Within r²SCAN, an In atom (with a share of the trapped electrons; neighbours O at 2.18, 2.19, 2.22, 2.25 and 2.48 Å; nearest metal In at 2.94 Å; 2.75 Å from the defect) at interstitial H (charge -1; as a hydroxyl; nearest metals Zn at 2.3 Å, Ga at 2.4 Å, Zn at 2.6 Å, Ga at 2.7 Å and Zn at 2.7 Å) in glassy InGaZnO4 (remark: not checked against measurements; a learned potential made the glass; the structure isn't a minimum in HSE06; it may ionize in a larger cell; metals trap two of the electrons, and in HSE06 such forms are almost never as stable as charge +1; includes a lasting rearrangement of the glass; without the cell's charged background, about 0.2 eV higher per unit of positive charge; with the core hole its sign may differ) is found to have an initial-state indium 1s core-electron binding energy minus its mean value in the film without defects of 0.04 eV and an initial-state In 1s core-level shift (CLS) from the same atom's binding energy in the pristine structure of 0.25 eV. An N atom (in C2H6N; bonded to 2 C, and to Ru of the surface) of reacted W(NtBu)2(NMe2)2 (split into C10H24N3W (on Ru) and C2H6N (on Ru)) on bare (0001)-oriented ruthenium surface (surface concentration Γ = 0.63 nm⁻²) was studied in r2SCAN on r2SCAN+rVV10 geometries (remark: other products may be lower), where its Bader effective charge of nitrogen in the ground state equals -1.12 e, its Bader charge on N in the core-hole state, including the charge of the hole equals -1.15 e and its gain in QTAIM electron population of the adsorbate due to the core hole (exaggerates the charge transfer) equals 0.70. Within HSE06 on r2SCAN+rVV10 geometries, nitrogen-doped t-ZrO2 (P42/nmc), anion-site dopant fraction 3.12%, compensating oxygen-vacancy fraction 1.56% of O sites (in-plane lattice fixed to that of the (001)-oriented polar phase under +2% biaxial strain, own lowest-energy orientation, Zr32O61N2 supercell) (remark: not checked against measurements; the tetragonal cell is distorted, and is tetragonal only on average) is found to have a calculated band gap Eg (counting any defect levels) of 4.62 eV. An O atom (bonded to 3 In; 2.35 Å from the defect) at an O vacancy holding two H (charge 0; as two H on metals; the missing O was bonded to 4 In; nearest metals In at 2.2 Å, In at 2.2 Å, In at 2.2 Å, In at 2.3 Å and In at 3.7 Å) in amorphous InGaZnO_x (In/Ga/Zn molar ratio 4/1/1) was studied in HSE06 on r2SCAN geometries (remark: such values missed their lab check; a learned potential made the glass; includes a lasting rearrangement of the glass), where its ¹⁷O quadrupolar coupling constant C_Q equals 6.47 MHz.